| Crystal | Symmetry | System | Theory | Remark | Defect contribution to the mean phonon scattering rate at 2 THz [ns⁻¹] | Defect contribution to the mean phonon scattering rate at 3 THz [ns⁻¹] | Defect contribution to the mean phonon scattering rate at 4 THz [ns⁻¹] | Defect contribution to the mean phonon scattering rate at 6 THz [ns⁻¹] | Defect contribution to the mean phonon scattering rate at 8 THz [ns⁻¹] | Defect contribution to the mean phonon scattering rate at 12 THz [ns⁻¹] |
|---|---|---|---|---|---|---|---|---|---|---|
| 3C-carborundum | F4̄3m | substitutional lead on the carbon site, neutral, 1e20 defects/cm³ | PBEsol (partly with r²SCAN force constants) + T-matrix and Boltzmann transport | the same calculation in r2SCAN missed its lab check | 16 | 880 | 61 | 52 | 140 | 130 |